Simulation summary

DFT (r2SCAN) run on tetragonal CeNiBeP2 [I-4m2, No. 119] finished: magnetisation μ_0M = 0.13 T, spin polarization at E_F = 53 %
hybrid DFT (HSE06) run on Cu2HgSiSe4 [Pmn21], Cu on Hg's site finished: acceptor ionization energy (0/−1) = 0.13 eV, transition level ε(0/−1) measured down from the CBM = 0.92 eV
r2SCAN+rVV10 run on rhombohedral AuSbS2 [R-3m, No. 166], 197Au Mössbauer spectroscopy finished: Au quadrupole splitting = -4.88 mm/s, EFG V_zz (Au) = -46.0 ×10²¹ V/m², η of the EFG at Au = 0.00
r2SCAN+U run on monoclinic Ni3Se4O10Cl2 [C2/m, No. 12], 300 K finished: 4ph percentage of the scattering rate of heat-carrying modes = 33, tunnelling contribution as a percentage of thermal conductivity = 23
SCAN run on cubic LiI [Fm-3m, No. 225] finished: transverse optical phonon frequency at the Γ point = 124 cm^-1 [expt.: zone-centre TO phonon 144 cm⁻¹ (NaCl structure)]
r2SCAN with HSE06 band edges run on orthorhombic CuScHfSe4 [Imma, No. 74], Mn at the Hf position, under the most favorable growth conditions for the defect finished: formation energy with the Fermi level at midgap = 0.45 eV
DD-RSH-CAM run on MgTi2O2(PO4)2 [P21/c], interstitial H finished: donor ionization energy (+1/0) = 2.62 eV
DFT (r2SCAN) run on orthorhombic PuRhHg [Cmcm, No. 63] finished: EFG V_zz (Hg) = -26.1 ×10²¹ V/m², η of the EFG at Hg = 0.13, modulus of the mercury nuclear quadrupole coupling e²Qq/h = 244 MHz, maximum mercury nuclear quadrupole resonance (NQR) frequency = 122 MHz
DFT (r2SCAN) run on BaSrAuSi3 [Fmmm], 197Au Mössbauer spectrum finished: Au quadrupole splitting = 4.56 mm/s, EFG V_zz (Au) = 42.8 ×10²¹ V/m², η of the EFG at Au = 0.17
r2SCAN+rVV10 with HSE06 band edges run on Na (110) on a LiAlO2 (100) substrate finished: electron injection barrier = 1.65 eV
r2SCAN+rVV10 run on rhombohedral Ba2AgSi [R3m, No. 160] finished: Drude plasma energy ħΩ_p = 0.76 eV, rms electron group velocity at E_F = 2.19 ×10⁵ m/s, product of resistivity and mean free path = 212 ×10⁻¹⁶ Ω m², ω_p,min = 0.31 eV, maximum Drude plasma frequency = 0.91 eV, product of bulk resistivity and mean free path (ρ_0λ) along the optimal axis = 153 ×10⁻¹⁶ Ω m²
r2SCAN+rVV10 run on ZrCl3 [P63/mcm] finished: cohesive energy (E_c) = 4.59 eV atom⁻¹
r2SCAN with HSE06 band edges run on B-type Sc2O3 [C2/m, No. 12], Mn at the Sc position, 4i site at (0.47, 0, 0.18), under the growth conditions most favorable for the defect (remark: further charges may be stable) finished: formation energy with the Fermi level at midgap = 0.49 eV
HSE06 + spin-orbit coupling run on cubic FeTiTe [F-43m, No. 216] finished: S_undoped(900 K) = 474 μV/K
r2SCAN + spin-orbit coupling run on tetragonal MnAg4Au5 [P4/mmm, No. 123] finished: Mn orbital moment for magnetization along the c axis = 0.002 Bohr magnetons, orbital moment of Mn for a-axis magnetisation = -0.005 Bohr magnetons
hybrid DFT (HSE06) run on trigonal TlPbErCl6 [P-31c, No. 163] (remark: 4f levels left out) finished: calculated band gap with SOC = 4.24 eV, calculated lowest direct energy gap with spin–orbit effects = 4.27 eV